First-principles data

## GaN2Zr4 in Cmcm, #63
DFT (r2SCAN) results
resistivity times mean free path: 21.6 10⁻¹⁶ Ω m²
resistivity times mean free path, along the best axis: 11.3 10⁻¹⁶ Ω m²
resistivity times mean free path, along the worst axis: 40.6 10⁻¹⁶ Ω m²
spin polarisation of the current, negative for the minority spin: 0.00 %